Calculated properties

HSE06 on r2SCAN+rVV10 geometries predicts that Ti-substituted Pbca Hf₀.₅Zr₀.₅O₂ (antipolar orthorhombic), Ti/(all cations) = 12.5% (in-plane cell vectors of the polar phase's (001) plane scaled by -2% biaxial strain, own orientation of lowest energy, one special quasi-random Hf₁₄Zr₁₄Ti₄O₆₄ cell) (remark: not checked against measurements) has a ΔE relative to the polar Pca2_1 film of -28.9 meV per formula unit.
DD-r2SCAN predicts that P_Si in sinoite (Si₂N₂O) (N↑ − N↓ equivalent to 0 μB at q = +1 and 1 μB at q = 0) (remark: one charge is never the lowest (negative U); such values missed their lab check) has a vertical photoionization energy for electron emission from charge state 0 of 4.68 eV and a vertical emission energy for radiative capture of a hole by the defect in charge state 0 of 3.37 eV.
HSE06 ΔSCF on r2SCAN geometries predicts that La on Ca's site next to a vacancy of Ca in CaF2 (Fm-3m) (charge -1, atom: F with 1 La at 2.30 Å and 2 Ca at 2.30 Å, 2.3 Å from the defect) (remark: such values missed their lab check, which had only other elements) has a ΔBE(F 1s) vs. defect-free bulk of -0.45 eV.
HSE06 predicts that In on Hf's site near the interface of amorphous HfO2 on amorphous InGaZnO4 (5.7 Å into the amorphous HfO2 from interface 1, at a site bonded to 7 O) (remark: one site in one model; a metastable level; involves a charge at which the stack's own anions bond to each other; not converged with the cell's size; this method missed its lab check; includes rebonding) has a ΔQ = (Σ m_i ΔR_i²)^½ between charge states +1 and 0 of 17.3 amu^½ Å.
optB88-vdW//rev-vdW-DF2 gives the reaction CH3CH2CH2CH2* → CH3CH2CH2CH* + H* on Si/Ti-terminated C54-TiSi2(131) (axes a < b < c) (remark: the same calculation in rev-vdW-DF2 missed its lab check) an activation energy (E_a) relative to the adsorbed reactant state of 0.82 eV.
r2SCAN+rVV10 with HSE06 band edges predicts that Mnᵢ in 2H-MoSe₂ (remark: a lower state may be missing; such peaks were too low in GaN) has a luminescence band maximum for radiative capture of a hole by the defect with charge +1 of 0.91 eV.
r2SCAN on r2SCAN+rVV10 geometries gives a surface O atom (bonded to H and In, and to Ga of the adsorbate; 0.8 Å above the adsorbate-free surface's top heavy atom) beside the adsorbed product of the step O-GaEt2* + H2O → O-GaEt(OH)* + C2H6 (earlier: GaEt3 binds at O-H and loses Et as C2H6) on hydroxylated bixbyite In₂O₃(111) surface with 3.4 bridging OH groups per nm² (at a coverage of 0.56/nm²) (remark: the product may have lower forms) a ground-state QTAIM charge of O of -1.28 e and an atoms-in-molecules (AIM) charge on O with the core vacancy present and its charge counted of -0.85 e.
optB88-vdW//rev-vdW-DF2 predicts that an adsorbate layer of OH on NiAl(100) with Al termination (slab area 1.0 × 10⁻¹⁴ cm² per cell) (remark: not checked against measurements) has an average formation energy per adsorbate at a coverage of 14.1 nm⁻², relative to gas-phase H₂O and H₂ of -1.73 eV.
HSE06 gives Mn_Hf in zircon-type HfSiO₄ (charge -1, spin 2, about C2v symmetry, nucleus: O with 1 Si at 1.63 Å, 1 Mn at 2.10 Å and 1 Hf at 2.21 Å, 2.1 Å from the atom with the most spin, mean of 2 alike) a smallest-magnitude principal value of the ¹⁷O hyperfine tensor of -6.88 MHz, an intermediate-magnitude principal value of the ¹⁷O hyperfine tensor of -8.03 MHz, an oxygen-17 hyperfine interaction tensor eigenvalue farthest from zero of -9.37 MHz and a core-polarization contribution to the ¹⁷O isotropic hyperfine coupling constant of 0.20 MHz.
r²SCAN gives cleavage on the (10-10) plane of MoC (P-6m2) (WC-type structure, cut between atomic planes 1.68 Å apart, with C outermost on one side and Mo on the other) a cohesive stress at a rigid separation of 1.05 Å of 42.6 GPa, a cohesive stress at a rigid separation of 1.4 Å of 27.6 GPa, a cohesive stress at a rigid separation of 1.9 Å of 12.3 GPa, a cohesive stress at a rigid separation of 2.6 Å of 2.58 GPa and a cohesive stress at a rigid separation of 3.6 Å of 0.53 GPa.
PBEsol on HSE06 geometries predicts that Mg on Zr's site next to N on O's site in monoclinic ZrO2 (P21/c) (charge 0, spin 1/2, on the O site with 3 Zr at a mean 2.09 Å, about C1 symmetry, nucleus: Zr with 6 O at 2.05 to 2.31 Å and 1 N at 2.26 Å, 2.26 Å from the atom with the most spin) (remark: the isotropic part is numerically unsure by about 3 MHz; the isotropic part lacks core polarization) has a ⁹¹Zr isotropic hyperfine coupling constant of 11.4 MHz.
PBE0-D3(BJ)//ωB97X-D3(BJ) predicts that electron-impact cracking of Cr(CO)₅(NH₃) gas to Cr(CO)₅⁺ + NH₃ + 2e⁻ (remark: not checked against measurements; the double hybrid and the other functionals disagree; a ground state's spin is unsure) has a reaction threshold energy from thermochemistry at 0 K of 9.21 eV.
ωB97M-V/C-PCM//B3LYP-D4 predicts that the breaking of the Si-O bond in a cluster model of SiO₂, Si(OSiH₃)₃-OH, on reaction with NH₂O⁻ in the aqueous phase (associative pathway, 3 additional explicit waters, etchant concentration 1 mol/L) (remark: this method missed its lab check; the change with temperature is unreliable) has a log10 k (Eyring, per bond, k in s⁻¹, 80 °C, 1 M etchant) of -0.3.
LAK on r2SCAN+rVV10 geometries gives 2H-MoSe₂ (P63/mmc) with 6.25% of the Se atoms replaced by F (2.0×10²¹ cm⁻³) (bulk layered host, neutral dopants in periodic supercell geometry, lattice held at undoped r2SCAN+rVV10 values, site sym. m, w/o SOC) (remark: not checked against measurements; another form is close in energy, and other methods may prefer it) a VBM shift upon doping, with host-core alignment of -0.039 eV, a Bloch character retained by the valence band edge of 94 %, a F character of the VBM of 0.6 %, a spin splitting at the top of the valence band (E_minority − E_majority) of 0.052 eV, a doping-induced conduction band edge shift (aligned at the host cores) of 0.006 eV and an unfolded spectral weight of the conduction band minimum of 60 %.
r2SCAN+rVV10 gives a metal-ferroelectric-metal stack of (111)-oriented Pca2_1 Hf₀.₅Zr₀.₅O₂ and Rh(111) electrodes at zero bias (6 cation planes thick, ordered alloy, fcc Rh strained to fit the film, abrupt single-domain model, polarization counted from cubic fluorite, with 1/2 F added for each outermost cation at its top interface, polarized toward the top interface, at the interface that the polarization points away from) (remark: not checked against measurements; the film became distorted at an interface) a distance along the interface normal from the film's last cations to the 1st electrode layer of 2.88 Å, a buckling of the first electrode layer of 0.16 Å, a net charge of the nearer electrode half by Bader partitioning, normalised to interface area of 1.08 e/nm², an avg. Bader charge, outermost film O of -1.22 e and a largest outward offset of the film's O from its terminal cation layer of 1.00 Å.
r²SCAN gives C on O's site in HfZrO4 (Pc) (on the O site with 2 Hf + 2 Zr neighbours at a mean 2.19 Å, net spin 1 μB at charge -1 and 0 μB at charge -2) (remark: one charge is never the lowest (negative U); such energies were too low in their lab check) a vertical luminescence energy for conduction-band electron capture, initial defect charge -1 of 1.28 eV and a vertical photoionization energy for electron emission from charge state -2 of 3.19 eV.